Computed values

Ga substituting for one Al atom at a depth of 2.9 Å in Al-terminated NiAl(100) by r2SCAN+rVV10 on rescaled rev-vdW-DF2 geometries (remark: the same calculation in rev-vdW-DF2 missed its lab check on pure metals; the clean slab may be magnetic) → ΔE for host + GaH3(g) → host with Ga in place of one Al + 3/2 H2(g) + Al(s) -0.96 eV
single Zn_Al defect in the first atomic layer of RuAl(110) (Al/Ru termination) by BEEF-vdW on rescaled rev-vdW-DF2 geometries (remark: the same calculation in rev-vdW-DF2 missed its lab check on pure metals) → reaction energy ΔE for host + Zn(s) → Zn-substituted host + Al(s) 1.10 eV, segregation energy E_seg with respect to the same type of site at a depth of 4.2 Å (negative if this site is favoured) -0.57 eV
Nb in place of one Ru atom in the top plane of the Ru(0001) surface by BEEF-vdW on rescaled rev-vdW-DF2 geometries (remark: the same calculation in rev-vdW-DF2 missed its lab check on pure metals) → reaction energy ΔE for host + Nb(s) → Nb-substituted host + Ru(s) -0.85 eV, segregation energy E_seg with respect to the same type of site at a depth of 4.2 Å (negative if this site is favoured) -0.32 eV
substitutional Pd at the Ta site 0.8 Å below the Si-terminated TaSi2(10-12) surface by RPBE on rescaled rev-vdW-DF2 geometries (remark: the same calculation in rev-vdW-DF2 missed its lab check on pure metals) → reaction energy ΔE for host + Pd(s) → Pd-substituted host + Ta(s) 0.50 eV, segregation energy E_seg with respect to the same type of site at a depth of 4.2 Å (negative if this site is favoured) -1.31 eV
Co/Si-terminated CoSi(100) with one Co atom 0.1 Å below the surface replaced by Nb by r2SCAN+rVV10 on rescaled rev-vdW-DF2 geometries (remark: the same calculation in rev-vdW-DF2 missed its lab check on pure metals; the slab may have a lower magnetic state; the clean slab may be magnetic) → formation energy of substitutional Nb on the Co site, referenced to solid Nb and ferromagnetic solid Co 0.77 eV
S substituting for one Ti atom 1.3 Å beneath the Si-terminated (021) surface of C49-TiSi2, axes a < c < b, S relaxes off the site by BEEF-vdW on rescaled rev-vdW-DF2 geometries (remark: the same calculation in rev-vdW-DF2 missed its lab check on pure metals; the real surface would probably be partly covered by its own adatoms; metastable, as the impurity lies lower away from the site) → E_sub (S from H2S(g) − H2(g), Ti to Ti(s)) 2.18 eV
substitutional Pt at the Mo site 2.4 Å below the Si-terminated (10-11) surface of hexagonal MoSi2 by r2SCAN+rVV10 on rescaled rev-vdW-DF2 geometries (remark: the same calculation in rev-vdW-DF2 missed its lab check on pure metals) → reaction energy ΔE for host + Pt(s) → Pt-substituted host + Mo(s) 0.51 eV, segregation energy E_seg with respect to the same type of site at a depth of 4.6 Å (negative if this site is favoured) -0.82 eV
Zn on Cu's site in amorphous Cu50Ta50, mean over sites by PBEsol on r2SCAN geometries (remark: not checked against measurements; a learned potential made the glass; only 2 sites gave a value) → substitutional formation energy referenced to bulk Zn and bulk Cu -0.06 eV